Calculations on a nitrogen interstitial (Nᵢ) in beta-Al₂Ca₃N₄ with r²SCAN with HSE06 band edges yield a FWHM at room temperature of the luminescence from electron capture by a centre of charge 0 of 0.63 eV. Calculations on Ba on Rb's site in Rb2NaAl6F21 in C2 with r²SCAN with HSE06 band edges (remark: further charges may be stable; By its imaginary polar vibration the perfect crystal would distort at 0 K, and these numbers are for the undistorted form) yield an emission linewidth at room temperature for hole capture by the 0 charge state of 0.65 eV. With r²SCAN with HSE06 band edges, we obtain for a neodymium dopant on a copper site in ordered CuAlSe0.5S1.5 in C2 an emission linewidth at room temperature for hole capture by the +1 charge state of 0.43 eV. Calculations on Cl on O's site in PdSO4 in C2/c (site 8f at 0.01 0.22 0.09) with r²SCAN with HSE06 band edges yield an emission linewidth at room temperature for hole capture by the 0 charge state of 0.52 eV.